First-principles data

Formula, System, Theory, Remark, Effective electron–electron correlation energy U [eV]
O_i in a-Ga₂O₃, "at a site where it rests at charge 0 as a peroxide ion, with O bonded to Ga at 1.93 Å, Ga at 1.95 Å, and O bonded to Ga at 1.93 Å", r2SCAN, "a learned potential made the glass; not checked against measurements, and a related check on crystals missed; a single hole may be bound too weakly; one site in one model", -0.08